Calculated properties

| formula | symmetry | case | theory | remark | result |
|---|---|---|---|---|---|
| titanium hafnium carbide Ti<sub>2</sub>HfC<sub>3</sub> | I4/mmm | - | GGA-PBE | doubtful: it includes the strain energy of another functional's geometry | enthalpy of formation -0.85 eV atom⁻¹ |
| TaTiMo intermetallic | P3m1 | at the lattice parameters of TaWMo | GGA-PBE | doubtful | ⟨v<sub>F</sub>⟩ 3.183 10⁵ m/s |